Q: What does evGW@r2SCAN give for CdScAlSe2Te2 (C2)?
A: The calculated minimum direct band gap is 3.178 eV.

Task: estimate the revM06 result for LiAlS₂ (lithium aluminum sulfide) (#122).
Answer: calculated minimum direct band gap 5.942 eV

Task: estimate the DD-RSH-CAM result for C₂₀H₁₄N₂O₈ (#2).
Answer: calculated minimum direct band gap 4.025 eV

Q: What does r2SCAN+D3(BJ) give for HgF (I4/mmm) (at 1.5 GPa)?
A: The calculated minimum direct band gap is 2.699 eV.